DFT results

At the transition-state theory on optB88-vdW//r2SCAN+rVV10 level, the reaction O-H* + Hf(MeCp)2Me(OMe) → O-Hf(MeCp)2Me* + MeOH (Hf(MeCp)2Me(OMe) = methoxo(methyl)bis(methylcyclopentadienyl)hafnium) at a full inhibitor layer of (dimethylamino)trimethylsilane (bound by SiMe3(NMe2) + H* → SiC3H9* + C2H7N; 2.8 per nm²), less one molecule per cell, on OH-terminated amorphous SiO2 (4.1 OH nm⁻²) (1.45 nm² surface unit cell, gas-phase pressure of 10 Pa) (remark: not checked against measurements; an unconfirmed saddle; one patch of a glass that a learned potential made; the separated products may be too high; the slab has a lower form; with estimated vibrations) shows a log₁₀ of the net reaction rate per surface site (s⁻¹) at 150 °C, side reactions ignored of -1.0, a log₁₀ of the net reaction rate per surface site (s⁻¹) at 250 °C, side reactions ignored of -0.8 and a log₁₀ of the net reaction rate per surface site (s⁻¹) at 350 °C, side reactions ignored of -0.9.